Formula & Symmetry & Case & Functional & Remark & E$_{surf}$ [J m⁻²] & measured \\
\hline
Zr$_{2}$CO & I4$_{1}$/amd & (102) slab & r²SCAN & - & 2.02 & - \\
CaSi$_{4}$O$_{9}$ & P321 & (01$\bar{1}$1) slab & r²SCAN & may be polar & 1.37 & - \\
LiSrCaMg$_{2}$AlN$_{4}$ & C2/m & (11$\bar{1}$) slab & r²SCAN & - & 0.87 & - \\
Cu$_{2}$AuZn$_{3}$ & Immm & (010) slab & r²SCAN & - & 1.19 & - \\
Pt & Fm-3m & (111) surface & r²SCAN & - & 1.68 & Pt (Fm-3m): mean surface energy 2.28 J/m² (solid at melting point) \\
Zr$_{2}$InC & R$\bar{3}$m & (10$\bar{1}$4) slab & r²SCAN & - & 1.52 & - \\
Lu$_{5}$Pd$_{2}$Cu$_{2}$ & I4/mmm & (110) slab & r²SCAN & - & 1.22 & - \\
Cu$_{2}$O$_{3}$ (copper(III) oxide) & Fdd2 & (001) slab & r2SCAN+U+rVV10 & may be polar & 1.14 & - \\
Hf$_{8}$CuAu$_{3}$ & P4/mmm & (113) slab & r²SCAN & - & 1.83 & - \\
DyCoSi & Pnma & (201) slab & r²SCAN & - & 1.60 & - \\
normal spinel magnesium gallate & - & (100) slab & r²SCAN & may be polar & 2.09 & - \\
RhPdBi$_{2}$ & P$\bar{3}$m1 & (11$\bar{2}$2) slab & r2SCAN+rVV10 & - & 1.07 & - \\
Li$_{2}$CuAl$_{3}$Ge$_{6}$N$_{12}$ & Pc & (110) slab & r²SCAN & may be polar & 2.04 & - \\
HfZrN$_{2}$IBr & P2 & (010) slab & r²SCAN & - & 0.02 & - \\
Zr2N & Fd-3m & (111) surface & r²SCAN & - & 2.03 & - \\
W2O7 & R3 & (0001) surface & r²SCAN & may be polar & 0.81 & - \\
Zr$_{6}$Ni$_{7}$Sn$_{6}$ & P$\bar{4}$m2 & (103) slab, no spin & r²SCAN & - & 1.83 & - \\
NaBaSnTaO$_{6}$ & P4/nmm & (210) slab & r²SCAN & may be polar & 1.42 & - \\
SrLaAlO4 & I4mm & (211) surface & r²SCAN & - & 1.42 & - \\
Co2GeSi & P21 & (011) surface, no spin & r²SCAN & - & 1.65 & - \\
Cu$_{2}$SiSe$_{3}$ & Cc & (010) slab & r²SCAN & - & 0.55 & - \\
Bi$_{5}$Ti$_{2}$Ta$_{15}$Nb$_{2}$O$_{54}$ & P1 & (201) slab & r²SCAN & perhaps lowered by a distortion & 0.93 & - \\
Ta4C3 & R3m & (10-11) surface & r²SCAN & - & 2.70 & - \\
AlB2-type gadolinium diboride & - & (11$\bar{2}$1) slab & r²SCAN & - & 1.60 & - \\
Lu2O2S & P-3m1 & (01-12) surface & r²SCAN & - & 1.12 & - \\
NiIrGe$_{2}$ & Pmc2$_{1}$ & (011) slab, no spin & r2SCAN+rVV10 & - & 1.85 & - \\
Y3MgONSe3 & P21/m & (112) surface & r2SCAN+rVV10 & - & 0.85 & - \\
Ta3Hg2C2 & R-3m & (0001) surface & r²SCAN & - & 0.75 & - \\
NaHfO(AsO$_{4}$) & Pna2$_{1}$ & (100) slab & r²SCAN & - & 0.96 & - \\
eta2-CuAl & C2/m & (010) surface & r²SCAN & - & 1.40 & - \\
Y$_{2}$AgGaO$_{5}$ & P31m & (11$\bar{2}$0) slab & r²SCAN & may be polar & 1.06 & - \\
SD-Li$_{2}$PO$_{2}$N & - & (100) slab & r²SCAN & - & 0.58 & - \\